Task: estimate the HSE06 result for Vac_Sb^{0} (site 4 of 6) in indium aluminum antimonide (InAl5Sb6) [No. 156] (48-atom cell, from the pure elements) (remark: doubtful: it includes the strain energy of another functional's geometry).
Answer: defect formation enthalpy ΔHf 3.9 eV

Task: estimate the PBEsol result for Vac_C^{0} (site 3 of 3) in Ge7Si2C3 [No. 8] (36-atom cell, from the pure elements).
Answer: defect formation enthalpy ΔHf -1.1 eV